DFT results

Pr₂Ni₂I (P6₃/mmc) by r2SCAN (remark: 4f moments left out; the magnetic order is undecided) -> magnetic moment per atom 0.10 μB/atom
post-perovskite MgGeO3 (Cmcm) by r2SCAN -> magnetic moment per atom 0.00 μB/atom
Te₁₇Se₁₂ (P1) by r2SCAN+rVV10 -> magnetic moment per atom 0.00 μB/atom
NaMg₃InTe₅ (P2₁3) by PBEsol -> magnetic moment per atom 0.00 μB/atom
CsBa₃(CN₂)(N₃)F₄ (P2₁2₁2) by r2SCAN+rVV10 -> magnetic moment per atom 0.00 μB/atom
Zn2Mn6Sb16O33 (P1) by r2SCAN+U -> magnetic moment per atom 0.00 μB/atom
Ag3Hg2In (P-3m1) by r2SCAN -> magnetic moment per atom 0.00 μB/atom
RbNaY₂O₄ (P6₃mc) by r2SCAN -> magnetic moment per atom 0.00 μB/atom
FeCo₅Ga₄ (P4/mmm) by r2SCAN -> magnetic moment per atom 0.50 μB/atom
LaZr2CN2 (P-3m1) by r2SCAN -> magnetic moment per atom 0.00 μB/atom
Y₇SbI₂₄ (R3) by r2SCAN+rVV10 -> magnetic moment per atom 0.00 μB/atom
Ba₆Ca₄V₆O₂₅ (P3̄) by r2SCAN -> magnetic moment per atom 0.00 μB/atom
MgBeTe₂ (I4̄2d) by HSE06+D3 -> magnetic moment per atom 0.00 μB/atom
NbOI₃ (C2) by r2SCAN+rVV10 -> magnetic moment per atom 0.00 μB/atom
LaSeF (P63/mmc) by HSE06 -> magnetic moment per atom 0.00 μB/atom
OsW₇O₂₄ (P1) by HSE06 -> magnetic moment per atom 0.00 μB/atom
Ru₄GaGe₃ (Im3̄m) by r2SCAN -> magnetic moment per atom 0.00 μB/atom
MoPo2O7 (Pmn21) by r2SCAN+rVV10 -> magnetic moment per atom 0.00 μB/atom
In2AlAs3 (Cc) by r2SCAN+rVV10 -> magnetic moment per atom 0.00 μB/atom
EuB2O4 (P21/c) by r2SCAN -> magnetic moment per atom 1.00 μB/atom
Tl₄HfTiO₁₀ (P2₁/m) by HSE06 -> magnetic moment per atom 0.00 μB/atom
NaGaSi (P6₃/mmc) by PBEsol -> magnetic moment per atom 0.00 μB/atom
SrLaGaSnO6 (P21) by r2SCAN -> magnetic moment per atom 0.00 μB/atom
Ag24CAs7HS31 (Cm) by r2SCANh -> magnetic moment per atom 0.00 μB/atom
MnAg3Sn4 (P-3m1) by r2SCAN -> magnetic moment per atom 0.46 μB/atom
Cu₃Hf₂Ta₂O₁₂ (Pn3̄) by r2SCAN+U -> magnetic moment per atom 0.00 μB/atom
NiAs-type MgTe (P63/mmc) by r2SCAN+rVV10 -> magnetic moment per atom 0.00 μB/atom
Y₁₁HfGe₆Se₆ (C2) by HSE06 -> magnetic moment per atom 0.00 μB/atom
Ba₅MgSc₂Mo₂O₁₅ (Immm) by HSE06 -> magnetic moment per atom 0.00 μB/atom
Cu2HfI6 (P-1) by r2SCAN+rVV10 -> magnetic moment per atom 0.00 μB/atom
W₄(AsN₂)(N₃)₂₃ (P1) by HSE06+D3 -> magnetic moment per atom 0.00 μB/atom
η8-Cu₅Sn₄ by r2SCAN -> magnetic moment per atom 0.00 μB/atom